Computed values

MgCu2Ga (P4/mmm), under +3.6% shear between [100] and [001]; hybrid DFT (HSE06); DOS within ~0.2 eV of EF 0.234 states/eV per atom; average Fermi velocity 11.77 10⁵ m/s; E(ε) − E(0) 3.508 meV/atom; shearing stress (τ) 2.239 GPa
Mo2Sn3Pb (Fmm2); DFT (LDA); DOS within ~0.2 eV of EF 0.525 states/eV per atom
Rh2Co3Ni (C2/m); r²SCAN+rVV10; DOS within ~0.2 eV of EF 0.866 states/eV per atom; spin polarisation near the Fermi level -58.71 %; largest on-site spin moment 2.090 Bohr magnetons
ZrTiW (Imma); DFT (PBEsol); DOS within ~0.2 eV of EF 1.358 states/eV per atom; Voigt–Reuss–Hill shear modulus 38.32 GPa; Hill Young's modulus EH 106.5 GPa; orientationally averaged unscreened plasma frequency 3.582 eV; orientationally averaged ρλ figure of merit 10.90 10⁻¹⁶ Ω m²; νH 0.389
TiRh5 (Cmmm), -2% uniaxial strain along [001]; DFT (PBEsol); DOS within ~0.2 eV of EF 1.070 states/eV per atom; E(ε) − E(0) 4.887 meV/atom; uniaxial stress (+ tensile, − compressive) -5.681 GPa
MnIr2 (Cmmm), uniaxial strain ∥ [010]: +1.2%; r²SCAN+rVV10; DOS within ~0.2 eV of EF 0.914 states/eV per atom; spin polarisation near the Fermi level 55.52 %; largest on-site spin moment 3.433 Bohr magnetons; E(ε) − E(0) 1.942 meV/atom; uniaxial stress (+ tensile, − compressive) 3.696 GPa
Hf2RuCu (P4/mmm); DFT (PBEsol); DOS within ~0.2 eV of EF 0.702 states/eV per atom; average Fermi velocity 3.587 10⁵ m/s; Voigt–Reuss–Hill shear modulus 66.43 GPa; Hill Young's modulus EH 176.4 GPa; elastic stiffness constant C11 272.9 GPa; elastic stiffness constant C12 130.7 GPa
BaPdZn2 (R-3m); DFT (r2SCAN); DOS within ~0.2 eV of EF 0.573 states/eV per atom; average Fermi velocity 5.096 10⁵ m/s
ZrGa2Ge (I4/mmm); hybrid DFT (HSE06); DOS within ~0.2 eV of EF 0.451 states/eV per atom; average Fermi velocity 5.850 10⁵ m/s
L12 tantalum trialuminide; WC; DOS within ~0.2 eV of EF 0.547 states/eV per atom; average Fermi velocity 5.695 10⁵ m/s
PbSiC (Cm); r²SCAN+SOC; DOS within ~0.2 eV of EF 0.317 states/eV per atom
TaN (P-62m); DFT (LDA); DOS within ~0.2 eV of EF 0.098 states/eV per atom
YCu2Si2 (I4/mmm); DFT (r2SCAN); DOS within ~0.2 eV of EF 0.223 states/eV per atom
CoCuIn3 (P3m1), +1% isotropic strain within the (11-20) plane; SCAN; DOS within ~0.2 eV of EF 0.349 states/eV per atom
Pt2Pd2Mg (Immm); DFT (r2SCAN); DOS within ~0.2 eV of EF 0.889 states/eV per atom
ordered Sn0.5Ge0.5 (R-3m), +2% isotropic strain within the (0001) plane; DFT (r2SCAN); DOS within ~0.2 eV of EF 0.144 states/eV per atom; E(ε) − E(0) 6.722 meV/atom; avg. in-plane stress (+ = tension) 1.909 GPa